{"compound": "SrPd4In", "space_group": "F-43m", "method": "HSE06", "calculated band gap [eV]": 0.0}
{"compound": "Ti5Ga", "space_group": "#65", "method": "r2SCAN+SOC", "density of states within about 0.4 eV of the Fermi level [states/eV per atom]": 1.182}
{"compound": "RuAu3", "space_group": "#221", "system": "at the lattice parameters of RuPt3", "method": "r2SCAN+rVV10", "density of states within about 0.2 eV of the Fermi level [states/eV per atom]": 1.152, "mean Fermi velocity [10⁵ m/s]": 2.909, "Drude plasma energy (mean over directions) [eV]": 4.688, "resistivity times mean free path, ρλ (mean over directions) [10⁻¹⁶ Ω m²]": 8.750}
{"compound": "RbAuC2", "space_group": "P42/mmc", "method": "HSE06", "formation energy [eV/atom]": 0.2}
{"compound": "Mg2Hg2Te3Se", "space_group": "Cm", "method": "r²SCAN", "mean electron effective mass [m_e]": 0.11}
{"compound": "SrMg5P4", "space_group": "P-3m1", "method": "PBEsol", "remark": "without LO-TO splitting", "highest zone-center phonon frequency [cm-1]": 346}
{"compound": "ScZrCdZn", "space_group": "#99", "method": "MACE-MPA-0 (machine-learned potential)", "remark": "without LO-TO splitting", "highest zone-center phonon frequency [cm-1]": 180}
{"compound": "ZnTa2N4", "space_group": "#227", "method": "PBEsol", "remark": "doubtful: the gap is so narrow that the bands may be inverted", "mean electron effective mass [m_e]": 0.14}
{"compound": "GaAl2N2As", "space_group": "#119", "method": "PET-OMat-S (machine-learned potential)", "shear modulus (Hill average) [GPa]": 53.76, "Young's modulus (Hill average) [GPa]": 140.2, "elastic constant C11 [GPa]": 162.1, "elastic constant C12 [GPa]": 101.1, "elastic constant C13 [GPa]": 91.46, "elastic constant C33 [GPa]": 179.0}
{"compound": "Sr2SnO4", "space_group": "#64", "system": "-3% (100) biaxial strain, out-of-plane dimension fixed", "method": "HSE06", "lowest optical phonon at the zone centre (negative if imaginary) [cm⁻¹]": 28.39}
{"compound": "MoCu3Al2", "space_group": "P4/mmm", "method": "PBEsol", "volume [Å³/atom]": 13}
{"compound": "LiTaIrIn", "space_group": "#216", "system": "at the lattice parameters of LiTaIrAl", "method": "LMBJ", "calculated smallest direct gap [eV]": 1.646}
{"compound": "RbAlSi", "space_group": "P63/mmc", "method": "PET-OMat-S+D3(BJ) (machine-learned potential)", "bulk modulus [GPa]": 36}
{"compound": "CaMgSe2", "space_group": "#123", "method": "TASK", "mean electron effective mass [m_e]": 0.34}
{"compound": "VS", "space_group": "Pnma", "system": "+0.75% shear strain between [001] and [100]", "method": "HISS", "density of states within about 0.2 eV of the Fermi level [states/eV per atom]": 0.327, "energy relative to the unstrained cell [meV/atom]": 0.172, "shear stress [GPa]": 0.708}
{"compound": "BaTiAs2O8", "space_group": "C2/m", "method": "PBEsol", "remark": "without LO-TO splitting", "highest zone-center phonon frequency [cm-1]": 916}